Calculated properties

Calculations on Cs4Au2HCl (P2/m) with r2SCAN yield a calculated widest gap near the Fermi level of 2.407 eV and a calculated gap between filled and empty levels of 2.407 eV.
Calculations on a neutral vacant hafnium site in hafnium triiodide (P-31m) (24 atoms/cell) with PBE0 yield a calculated widest gap near the Fermi level of 2.241 eV and a calculated gap between filled and empty levels of 2.241 eV.
With DSH, we obtain for a bismuth substitutional on lead (4-fold site) in BaF5IPb2 (P4/nmm) (1/8 substitution) a calculated widest gap near the Fermi level of 2.725 eV, a calculated gap between filled and empty levels of 1.627 eV, a net spin moment of the cell of 1 μB and a largest spin moment on one atom of 0.230 μB.
Calculations on an indium substitutional on zinc (site 4 of 6) in AgGaS5Zn3 (P1) (1/12 substitution) with HSE06 yield a calculated widest gap near the Fermi level of 1.764 eV, a calculated gap between filled and empty levels of 0.388 eV, a net spin moment of the cell of 1 μB and a largest spin moment on one atom of 0.238 μB.
Calculations on K2NiF4-type Ca2SiO4 (I4/mmm) with OFR2 yield a calculated widest gap near the Fermi level of 4.486 eV and a calculated gap between filled and empty levels of 4.486 eV.
With LDA, we obtain for ScVCr2O6 (R3) (remark: doubtful) a calculated widest gap near the Fermi level of 0.526 eV.
Calculations on silicon dioxide (Cc) with HISS yield a calculated widest gap near the Fermi level of 8.392 eV and a calculated gap between filled and empty levels of 8.392 eV. When SiO2 (phase not stated) is measured, the band gap is 8.8 eV.
With HSE06, we obtain for Na substituting for Ge in GeSb2Te4 (R3m) (1 in 7) (remark: doubtful) a calculated widest gap near the Fermi level of 0.429 eV and a calculated gap between filled and empty levels of 0.000 eV.
With evGW0@r2SCAN, we obtain for a tungsten substitutional on hafnium in o-hafnia (Pca2_1) (1/8 substitution) (remark: doubtful) a calculated widest gap near the Fermi level of 3.025 eV. In experiments on undoped HfO2 (phase not stated), the band gap is 5.8 eV (approximate value).
With PBE0-1/3, we obtain for a tantalum substitutional on titanium in ferric titanate (C2/c) (1/4 substitution) a calculated widest gap near the Fermi level of 3.275 eV, a calculated gap between filled and empty levels of 1.865 eV, a net spin moment of the cell of 1 μB and a largest spin moment on one atom of 4.138 μB. When undoped Fe2TiO5 (pseudobrookite, Cmcm) is measured, the band gap is 2.3 eV.
With r2SCAN, we obtain for In2Ga5P4As3 (Cm) a calculated widest gap near the Fermi level of 1.117 eV and a calculated gap between filled and empty levels of 1.117 eV.
With HSEsol, we obtain for Ca3SnF2 (Cmcm) a calculated widest gap near the Fermi level of 1.446 eV and a calculated gap between filled and empty levels of 1.446 eV.